compound  case  method  remark  infrared intensity (per cell, field normal to the surface) [km/mol]
clean Si(001)-2×1  band of the Si-H stretch of SiH bonded to C and two Si (one mode per cell) at the reacting site after the step SiH4(g) → SiH3* + H* (at the two atoms of one dimer (bare Si and bare C)), 2.4 nm² cell  PBEsol  not checked against measurements; the product may have lower forms  10
α-cristobalite SiO2(101) with 4.9 single silanols per nm²  band of the antisymmetric C-H stretch of CH3 bonded to Ga (4 modes per cell) at the reacting site after the step O-H* + GaMe3 → O-GaMe2* + CH4, 1.6 nm² cell  rev-vdW-DF2  not checked against measurements; the product may have lower forms  9.3